DFT results

With r2SCAN+rVV10, we obtain for a surface O atom (bonded to 2 La, and to Zr of the adsorbate; 0.1 Å below the adsorbate-free surface's top heavy atom; one of 2 alike) beside the adsorbed product of the step O-H* + O-Zr(NMe2)3* → (O)2Zr(NMe2)2* + HNMe2 (earlier: Zr(NMe2)4 binds at O-H and loses NMe2 as HNMe2) on hydroxylated hexagonal La2O3(0001) surface at a coverage of 10.0 OH nm⁻² (adsorbed at an areal density of 0.83/nm²) (remark: one of several forms of this termination; the surface is metastable, as it has a lower form; the product may have lower forms) a shortest O–La bond length of 2.44 angstrom, a largest bond length d(O–La) of 2.48 angstrom and a surface–adsorbate O–Zr bond length of 1.98 angstrom.